Simulation summary

We ran PBEsol on HSE06 geometries on C on O's site next to La on Zr's site in HfZrO4 (space group Pc) (polar orthorhombic phase, Hf and Zr in alternate (001) planes, charge 0, spin 1/2, on the O site with 1 Hf and 2 Zr at a mean 2.11 Å, about C1 symmetry, nucleus: Zr with 7 O at 2.00 to 2.45 Å and 1 C at 2.18 Å, 2.18 Å from the atom with the most spin) (remark: the isotropic part lacks core polarization) and found that its ⁹¹Zr anisotropic hyperfine coupling constant b (A∥ = a + 2b) is -4.36 MHz.
When Zr-site Hf complexed with Zr-site Ta in m-ZrO₂ (charge 0, spin 1/2, about C1 symmetry, nucleus: Zr with 7 O at 2.05 to 2.29 Å, 3.44 Å from the atom with the most spin) is calculated with DD-PBE0 on HSE06 geometries (remark: hardly checked against measurements for such a metal; the isotropic part lacks core polarization), the ⁹¹Zr anisotropic hyperfine coupling constant b (A∥ = a + 2b) is 0.69 MHz.
We ran DD-PBE0 on HSE06 geometries on Si-site Al complexed with an O vacancy defect in zircon-type ZrSiO₄ (charge +2, spin 1/2, about C1 symmetry, nucleus: Zr with 8 O at 2.13 to 2.32 Å, 4.73 Å from the atom with the most spin) (remark: the isotropic part lacks core polarization) and found that its ⁹¹Zr anisotropic hyperfine coupling constant b (A∥ = a + 2b) is -0.36 MHz.